Computed values

tetragonal BTO (space group P4mm), substitutional Sc on the Ba site / HSE06 (remark: the perfect host is probably unstable at 0 K) / d_min(Sc–O), q = +1: 2.04 angstrom / Sc displacement from the ideal lattice site, charge state +1: 0.92 angstrom